Simulation summary

CuAu-type LiBi, geometry optimized at the r²SCAN level
functional: HSE06 + Boltzmann transport with a constant mean free path
remark: the same calculation in r2SCAN missed its lab check; so anisotropic that a polycrystal's value can lie far from the mean
nH(295 K) from the magnitude of the mean Hall coefficient: 7.31 ×10²² cm⁻³
Hall mobility μH at 295 K per nanometer of mean free path: 0.836 cm2/V·s

Sc6Pb5 [Ibam], r2SCAN structure, axes c < a < b
functional: r2SCAN + SOC + Boltzmann transport with a constant mean free path
remark: the same calculation in r2SCAN missed its lab check
nH(295 K) from the magnitude of the mean Hall coefficient: 1.17 ×10²² cm⁻³
Hall mobility μH at 295 K per nanometer of mean free path: 0.836 cm2/V·s